| Formula | Space group | Case | Functional | Result |
|---|---|---|---|---|
| PtGa intermetallic | P6_3/mmc | - | r2SCAN meta-GGA | ρ_calc 13.04 g/cm^3; mean distance to the closest neighbouring atom 2.572 angstrom; lattice constant a 3.768 angstrom; unit cell dimension c 5.486 angstrom; average Ga-site bond length (6 nearest neighbors) 2.572 angstrom |
| VMoF6 (vanadium molybdenum fluoride) | R-3 | +0.75% uniaxial strain along [11-20] | r2SCAN meta-GGA | net magnetic moment μ 0.62 μ_B/atom |
| PbHfSe3 (lead hafnium selenide) | P-1 | - | AM05 | electron effective mass m* 0.28 m0 |
| Ti3MoN2 (titanium molybdenum nitride) | Imma | - | MACE-MPA-0 (machine-learned potential) | enthalpy of formation -1.14 eV/atom |
| Ca2CuGa intermetallic | Fm-3m | - | r2SCAN meta-GGA | electron-phonon resistivity at 300 K 25.0 μΩ cm |
| BaSr2In3Sn3H3 | R3 | - | r2SCAN meta-GGA | electron effective mass m* 0.26 m0 |
| CsScTe2 (cesium scandium telluride) | Ama2 | - | DFT-LDA | electron effective mass m* 1.83 m0 |
| MgZrNi4 intermetallic | F-43m | - | PET-OMat-S (machine-learned potential) | atomic volume 13.4 Å^3/atom |
| InGaAl2N4 | R-3m | -1% uniaxial strain along [0001] | r2SCAN meta-GGA | mean ε_trans 0.143 % |
| LaZnAl | Ima2 | - | DFT (PBEsol) | atomic volume 22.2 Å^3/atom |
| PtAg intermetallic | Fddd | - | HISS | DOS within ~0.4 eV of E_F 0.451 states/eV per atom |
| Bi2O2Se | I4/mmm | +2.4% shear strain between [100] and [001] | r2SCAN meta-GGA | mean distance to the closest neighbouring atom 2.489 angstrom; minimum first-shell coordination distance d_min of O 2.301 angstrom; longest O–neighbour distance in the first coordination sphere 2.342 angstrom |
| MnCoSe2 (manganese cobalt selenide) | P-4m2 | - | SCAN+rVV10 | net magnetic moment μ 1.81 μ_B/atom |
| ordered Mg0.2Cd0.4Zn0.4O | R3m | +2% biaxial strain in the (10-10) plane | HSE06 hybrid DFT | calculated direct band gap 1.705 eV; E(ε) − E(0) 5.880 meV atom⁻¹; average in-plane stress (tensile positive) 3.497 GPa |
| Zr8FeNiCo2 | P422 | - | PET-OMat-S (machine-learned potential) | modulus of rigidity (Hill average) 17.39 GPa; E_VRH 49.62 GPa; largest normal-mode wavenumber at the simulation cell's Brillouin-zone center 223.8 cm⁻¹; mixing energy relative to Zr4FeCo and Zr4NiCo in the I422 structure 0.078 meV atom⁻¹; ν_H 0.426; longitudinal acoustic velocity (polycrystalline average) 4.350 km/s |
| Ba4SbSe2Br | I4/mmm | - | optB88-vdW | bulk modulus B_0 31 GPa |